Calculated properties

Compound	System	Method	Remark	Eth (thermochemical, 0 K) [eV]
reaction FeH2(CO)4(g) + e⁻ → FeH(CO)4⁻(g) + H(g)	-	ωB97M-V//ωB97X-D3(BJ)	not checked against measurements; far from the other functionals; the double hybrid and the other functionals disagree	0.54
the gas-phase dissociative ionization e⁻ + TaO2(OH) → TaO2⁺ + OH + 2 e⁻	-	B2GP-PLYP-D3(BJ)//ωB97X-D3(BJ)	not checked against measurements	13.46
gas-phase dissociative ionization e⁻ + BMe2(SiCl3) → BMe2⁺ + SiCl3 + 2 e⁻	-	r2SCAN-D4//ωB97X-D3(BJ)	not checked against measurements	9.62
MoFCl + O⁺ + 2e⁻ channel in the electron ionization of gas-phase MoOFCl	-	B2GP-PLYP-D3(BJ)//ωB97X-D3(BJ)	not checked against measurements	20.58
gas-phase dissociative ionization e⁻ + SnH2(iPr) → SnH(iPr) + H⁺ + 2 e⁻	-	r2SCAN-D4//ωB97X-D3(BJ)	not checked against measurements	15.76
gas-phase dissociative electron attachment e⁻ + Ni(NMe2)2 → Ni(NMe2)⁻ + NMe2	-	ωB97M-V//ωB97X-D3(BJ)	not checked against measurements; a ground state's spin is unsure	2.02
gas-phase electron-impact dissociative ionization e + IrH2F2 → IrH2F⁺ + F + 2e	-	B2GP-PLYP-D3(BJ)//ωB97X-D3(BJ)	not checked against measurements	13.61
gas-phase reaction e + Al(SiH3)2 → SiH3⁺ + Al(SiH3) + 2e	-	CCSD(T)//ωB97X-D3(BJ)	not checked against measurements	9.72
gas-phase dissociative electron attachment e⁻ + SnH3(NHMe) → SnH2(NHMe)⁻ + H	-	ωB97M-V//ωB97X-D3(BJ)	not checked against measurements	1.22
the gas-phase dissociative ionization e⁻ + n-C3F7I → n-C3F7 + I⁺ + 2 e⁻	parent molecule: heptafluoro-1-iodopropane	B2GP-PLYP-D3(BJ)//ωB97X-D3(BJ)	this method's mean absolute error is over its lab check's limit	12.37
gas-phase ion-pair formation e⁻ + GeH2(vinyl) → GeH2⁻ + C2H3⁺ + e⁻	-	r2SCAN-D4//ωB97X-D3(BJ)	not checked against measurements	10.07
the gas-phase dissociative electron attachment e⁻ + Fe(chd)(CO)2 → Fe(chd)(CO)⁻ + CO	chd: 1,3-cyclohexadiene	PBE0-D3(BJ)//ωB97X-D3(BJ)	not checked against measurements; the double hybrid and the other functionals disagree; a ground state's spin is unsure	0.29
gas-phase dissociative electron attachment e⁻ + MoMeCl → MoMe + Cl⁻	-	ωB97M-V//ωB97X-D3(BJ)	not checked against measurements	0.51
gas-phase electron-impact dissociative ionization e + RuO2H → Ru(O)H⁺ + O + 2e	-	PBE0-D3(BJ)//ωB97X-D3(BJ)	not checked against measurements; a ground state's spin is unsure	14.07
the gas-phase dissociative ionization e⁻ + Al(NEt2)2 → Al(NEt2) + NEt2⁺ (rearranged) + 2 e⁻	-	r2SCAN-D4//ωB97X-D3(BJ)	not checked against measurements	7.28
the gas-phase dissociative ionization e⁻ + Al(nPr)Cl2 → Al(nPr)Cl⁺ + Cl + 2 e⁻	-	PBE0-D3(BJ)//ωB97X-D3(BJ)	not checked against measurements	11.56